DFT results

Formula & System & Functional & Remark & Enthalpy at 298 K with respect to the infinitely separated reactants [kJ mol⁻¹] \\
\hline
Al(CH$_3$)$_2$Cl·CH$_3$C(O)OH adduct preceding gas-phase protolysis to Al(CH$_3$C(O)O)(CH$_3$)$_2$ and HCl & 2S+1 = 1 & ωB97M-V//ωB97X-D3(BJ) & not checked against measurements & -121.7 \\
product complex of the gas-phase ligand exchange Mo((CH3)3CN)2(N(CH3)2)2 + AlH(CH3)2 → MoH((CH3)3CN)2(N(CH3)2) + Al(N(CH3)2)(CH3)2 & 2S+1 = 1 & ωB97M-V//ωB97X-D3(BJ) & not checked against measurements & -221.5 \\
intermediate of the gas-phase addition Mo((CH3)3CN)2(N(CH3)2)2 + BH3 → MoH(BH2NC(CH3)3)((CH3)3CN)(N(CH3)2)2 & singlet, with both the reactant and the product bonds & ωB97M-V//ωB97X-D3(BJ) & not checked against measurements & -142.5 \\
product complex of the gas-phase ligand exchange WH2Cp2 + BCl3 → WHCp2Cl + BHCl2 & 2S+1 = 1 & PBE0-D3(BJ)//ωB97X-D3(BJ) & not checked against measurements & -46.4 \\
gas-phase WO$_2$Cl$_2$ + GeH$_2$ → WO$_2$(GeH$_2$Cl)Cl insertion intermediate & singlet, with both the reactant and the product bonds & ωB97M-V//ωB97X-D3(BJ) & not checked against measurements & -122.0 \\
reactant complex of the gas-phase protolysis MoH2(EtCp)2 + HCOOH → MoH(EtCp)2(HCOO) + H2 & 2S+1 = 1 & PBE0-D3(BJ)//ωB97X-D3(BJ) & not checked against measurements & -41.8 \\
the reactant complex of the gas-phase protolysis CoCl2 + H2O2 → Co(OOH)Cl + HCl & quartet & ωB97M-V//ωB97X-D3(BJ) & not checked against measurements & -72.4 \\
reactant complex of the gas-phase abstraction Ir(EtCp)(CO)2 + OH → Ir(cyclo[C(CH2CH2)CHCHCHCH])(CO)2 + H2O & 2S+1 = 2 & r2SCAN-D4//ωB97X-D3(BJ) & not checked against measurements & -77.1 \\
SiH$_2$(OCH$_3$)$_2$···AlH$_2$(CH$_3$O) product complex formed by gas-phase ligand exchange between SiH(OCH$_3$)$_3$ and AlH$_3$ & 2S+1 = 1 & PW6B95-D3(BJ)//ωB97X-D3(BJ) & not checked against measurements & -129.4 \\
intermediate in the gas-phase exchange of ligands between Ni(C$_2$H$_5$)Cl and Zn(C$_2$H$_5$)$_2$ to give Ni(C$_2$H$_5$)$_2$ and Zn(C$_2$H$_5$)Cl & singlet, with both the reactant and the product bonds & r2SCAN-D4//ωB97X-D3(BJ) & not checked against measurements & -146.8 \\
prereaction complex for gas-phase formation of WO(NH$_2$)$_3$F and HF from WO(NH$_2$)$_2$F$_2$ and NH$_3$ by protonolysis & 2S+1 = 1 & r2SCAN-D4//ωB97X-D3(BJ) & not checked against measurements & -72.9 \\
NbI$_5$·CH$_3$CH(CH$_3$)OH adduct preceding gas-phase protolysis to Nb(CH$_3$CH(CH$_3$)O)I4 and HI & 2S+1 = 1 & PBE0-D3(BJ)//ωB97X-D3(BJ) & not checked against measurements & -72.1 \\